Calculated properties

Fe₄SbB₃O₁₀ in Cm by r²SCAN -> magnetic moment per atom 0.00 Bohr magnetons per atom
CoMnBe₂ in Fm-3m by MACE-MPA-0 (machine-learned potential) (remark: without LO-TO splitting) -> highest phonon wavenumber at q = 0 (without LO–TO splitting) 489 1/cm